At the HSE06 ΔSCF on r²SCAN+rVV10 geometries level, a Hf atom (in Cl3Hf; bonded to 3 Cl, and to 2 O of the surface) of the adsorbed product of the step O-H* + HfCl4 → O-HfCl3* + HCl on a-HfO<sub>2</sub> with OH coverage of 6.7 nm⁻² (at a coverage of 0.84/nm²) (remark: its lab check passed, but had no case like this; one small patch, and a learned potential made the glass; the product may have lower forms; less sure for a transition metal in a compound) shows a Hf 4f7/2 core-level shift with respect to the substrate line of 0.72 eV. According to RPBE ΔSCF on r²SCAN+rVV10 geometries, a Hf atom (in Cl3Hf; bonded to 3 Cl, and to 3 Ir of the surface) of the adsorbed product of the step HfCl4 → HfCl3* + Cl* on clean (111) surface of iridium (at a coverage of 0.98/nm²) (remark: not checked against measurements; the product may have lower forms; less sure for a transition metal in a compound) has an E<sub>B</sub>(Hf 4f7/2) + Φ(adsorbate-free surface) − E<sub>B</sub>(Hf 4f7/2 of Hf bonded to 4 Cl in gas-phase HfCl<sub>4</sub>) of -3.08 eV. At the r²SCAN ΔSCF on r²SCAN+rVV10 geometries level, a Hf atom (in C6H18HfN3; bonded to 3 N, and to 2 O of the surface) of the adsorbed product of the step O-H* + Hf(NMe2)4 → O-Hf(NMe2)3* + HNMe2 on hydroxylated wurtzite ZnO(0001) (5.6 bridging OH/nm²) (at a coverage of 0.92/nm²) (remark: not checked against measurements; the slab has an unscreened polarization field; the product may have lower forms; less sure for a transition metal in a compound) shows a Hf 4f7/2 binding energy shift relative to Hf bonded to 4 N in gas-phase Hf(NMe2)4 of -1.66 eV, an initial-state part of the Hf 4f7/2 shift (relative to Hf bonded to 4 N in gaseous Hf(NMe2)4) of -0.85 eV and a final-state (screening) part of the Hf 4f7/2 shift (relative to Hf bonded to 4 N in gaseous Hf(NMe2)4) of -0.81 eV. According to r²SCAN ΔSCF on r²SCAN+rVV10 geometries, a Hf atom (in HfI3; bonded to 3 I, and to 2 O of the surface) of the adsorbed product of the step O-H* + HfI4 → O-HfI3* + HI on (101)-oriented α-cristobalite SiO<sub>2</sub> with a single-silanol surface concentration of 4.9 × 10¹⁴ cm⁻² (at a coverage of 0.61/nm²) (remark: not checked against measurements; the product may have lower forms; less sure for a transition metal in a compound) has a Hf 4f7/2 BE shift from Hf with 4 bonded I neighbors in HfI<sub>4</sub> vapor of -0.44 eV, an initial-state contribution to the Hf 4f7/2 core-level shift relative to Hf bonded to 4 I in gas-phase HfI<sub>4</sub> of -0.16 eV and a core-hole screening part of the Hf 4f7/2 CLS relative to Hf coordinated to 4 I in an isolated HfI<sub>4</sub> molecule of -0.28 eV. At the r²SCAN ΔSCF on r²SCAN+rVV10 geometries level, a Hf atom (bonded to 4 O, and to N of the surface) of intact adsorbed Hf(OEt)4 on β-Si<sub>3</sub>N<sub>4</sub>(0001) surface with 6.0 NH<sub>2</sub> and 6.0 NH groups per nm² (at a coverage of 0.67/nm²) (remark: not checked against measurements; less sure for a transition metal in a compound) shows a core-level Hf 4f7/2 binding-energy shift (relative to Hf bonded to 4 O in gaseous Hf(OEt)4) of -1.25 eV, an initial-state part of the Hf 4f7/2 shift (relative to Hf bonded to 4 O in gaseous Hf(OEt)4) of -0.36 eV and a final-state (screening) part of the Hf 4f7/2 shift (relative to Hf bonded to 4 O in gaseous Hf(OEt)4) of -0.89 eV. At the HSE06 ΔSCF on r²SCAN+rVV10 geometries level, a Hf atom (in C9H24HfN3; bonded to 3 N, and to 2 O of the surface) of the adsorbed product of the step O-H* + Hf(NEtMe)4 → O-Hf(NEtMe)3* + HNEtMe on hydroxylated monoclinic ZrO2(-111), with 4.5 bridging OH per nm² (coverage 0.75 per nm²) (remark: not checked against measurements; the product may have lower forms; less sure for a transition metal in a compound) shows a chemical shift of the Hf 4f7/2 binding energy relative to hafnium bonded to 4 nitrogen atoms in gaseous tetrakis(ethylmethylamido)hafnium of -0.05 eV. At the PBEsol ΔSCF on r²SCAN+rVV10 geometries level, a Hf atom (bonded to 4 Cl, and to 2 O of the surface) of intact adsorbed HfCl4 on (10-10) surface of AlN with one OH group bound to each outermost aluminum atom and one hydrogen atom to each outermost nitrogen atom (at a coverage of 1.08/nm²) (remark: not checked against measurements; the surface is metastable, as it has a lower form; less sure for a transition metal in a compound) shows a Hf 4f7/2 BE shift from Hf with 4 bonded Cl neighbors in HfCl<sub>4</sub> vapor of -2.41 eV. At the PBEsol ΔSCF on r²SCAN+rVV10 geometries level, a Hf atom (in Cl3Hf; bonded to 3 Cl, and to 2 O of the surface) of the adsorbed product of the step O-H* + HfCl4 → O-HfCl3* + HCl on Si(100)-(2×1) with one OH and one H coadsorbed on each dimer in a non-alternating arrangement along the row (at a coverage of 0.85/nm²) (remark: not checked against measurements; the product may have lower forms; less sure, as electrons probably drifted into a level that the hole pulls down; less sure for a transition metal in a compound) shows a Hf 4f7/2 BE shift from Hf with 4 bonded Cl neighbors in HfCl<sub>4</sub> vapor of -2.69 eV. According to PBEsol ΔSCF on r²SCAN+rVV10 geometries, a Hf atom (in Cl3Hf; bonded to 3 Cl, and to 2 F and O of the surface) of reacted HfCl4 (split into Cl3Hf (on F and O) and Cl (on Al)) on amorphous Al2O3 with 7.2 F per nm² (coverage 0.90 per nm²) (remark: not checked against measurements; one small patch, and a learned potential made the glass; the surface is metastable, as it has a lower form; other products may be lower; less sure for a transition metal in a compound) has a Hf 4f7/2 BE shift from Hf with 4 bonded Cl neighbors in HfCl<sub>4</sub> vapor of -0.37 eV. According to PBEsol ΔSCF on r²SCAN+rVV10 geometries, a Hf atom (in C8H23HfN4; bonded to 4 N) of reacted Hf(NMe2)4 (split into C8H23HfN4 (on W) and H (on W)) on clean (110) surface of tungsten (at a coverage of 0.88/nm²) (remark: not checked against measurements; other products may be lower; less sure for a transition metal in a compound) has a core-level Hf 4f7/2 binding-energy shift (relative to Hf bonded to 4 N in gaseous Hf(NMe2)4, after adding the adsorbate-free surface's work function) of -0.06 eV. At the PBEsol ΔSCF on r²SCAN+rVV10 geometries level, a Hf atom (in Cl3Hf; bonded to 3 Cl, and to 2 O of the surface) of the adsorbed product of the step O-H* + HfCl4 → O-HfCl3* + HCl on Ge(100)-(2×1) with one OH and one H coadsorbed on each dimer in a non-alternating arrangement along the row (at a coverage of 0.78/nm²) (remark: not checked against measurements; the product may have lower forms; less sure, as electrons probably drifted into a level that the hole pulls down; less sure for a transition metal in a compound) shows a Hf 4f7/2 BE shift from Hf with 4 bonded Cl neighbors in HfCl<sub>4</sub> vapor of -2.90 eV.